DFT results

crystal	space group	functional	remark	E_form [eV atom⁻¹]
Ca2MgS3	Immm	r2SCAN meta-GGA	-	-2.16
Bi8EuMg4Sr3	Amm2	r2SCAN meta-GGA	-	-0.72
CuNi3O4	Fmmm	RPA@r2SCAN	-	-0.92
CdMgSSe	P4/mmm	DFT (PBEsol)	-	-0.91
CrMoP4	Cm	r2SCAN meta-GGA	-	-0.42
BaS12Sr	C2	HSE06 hybrid DFT	-	-0.56
Cu3Ir	R-3m	vdW-DF3-opt2	doubtful: it includes the strain energy of another functional's geometry	0.06
AgBa2O6Sb	I4/m	DFT-LDA	doubtful: it includes the strain energy of another functional's geometry	-2.10
Br3ClI4Zr4	P1	r2SCAN+D3(BJ)-ATM	-	-1.50
CaClO	C2/m	rVV10	-	-2.41
Zr2Sn	Pnma	HSE06 hybrid DFT	doubtful: it includes the strain energy of another functional's geometry	-0.55
O4ScW	Cmmm	MS-PBEl	doubtful: it includes the strain energy of another functional's geometry	-2.51